Simulation summary

1. HgBiAs in R3m, (11-20) surface, 10.0 Å film: optB86b-vdW electron affinity χ 3.87 eV
2. Sc7NiCl12 in R-3, neutral Sc vacancy (next to 5 Cl and 1 Ni), 40-atom cell, from the pure elements: MACE-MPA-0 (machine-learned potential) formation energy E$_{f}$ 1.63 eV
3. La3PAs2 in Immm, (100) surface, 8.6 Å film: PBEsol VBM depth below vacuum 3.42 eV
4. Rb$_{2}$YScS$_{4}$, (11-20)-oriented slab, about 8 Å thick: HSE12 calculated minimum direct energy gap 3.651 eV
5. Cr3Ru in P4/mmm, (110) surface, 6.0 Å film: SevenNet-l3i5 (machine-learned potential) surface energy γ 2.94 J/m2
6. Nb$_{8}$Au (101) surface in #139, 9.5 Å film: PBEsol mean density of states in a window of roughly ±0.2 eV centred on E$_{F}$ 1.124 states/eV per atom
7. wolframite-type scandium niobate in #13, Au incorporated on the Nb sublattice, 1 in 4: HSE06 a 4.782 Å, unit cell dimension b 5.652 Å, unit cell dimension c 5.127 Å, mean dopant-site bond length (CN = 6) 1.987 Å, ΔV/V (per-atom volumes) -0.135 %
8. Ca$_{2}$Pd$_{3}$Sb$_{4}$ in #139, neutral Ca vacancy (12-fold site), 36-atom cell, from the pure elements: PBEsol formation energy E$_{f}$ 3.33 eV
9. Zr2Hf4SeS in Amm2: r2SCAN+SOC mean density of states in a window of roughly ±0.4 eV centred on E$_{F}$ 0.572 states/eV per atom, enthalpy of mixing ΔH$_{mix}$ from the Cmcm end members ZrHf$_{2}$S and ZrHf$_{2}$Se 2.934 meV atom⁻¹
10. Cd2Sn2AsSb3 in C2, neutral Cd-on-As antisite, 32-atom cell, from the pure elements: r2SCAN formation energy E$_{f}$ 1.36 eV
11. Cs$_{2}$HOCl (010) surface in #11, 9.3 Å film: r2SCAN electron affinity χ 0.85 eV
12. Sr$_{2}$PtZn$_{7}$ in #115: HSE06 mean density of states in a window of roughly ±0.4 eV centred on E$_{F}$ 0.396 states/eV per atom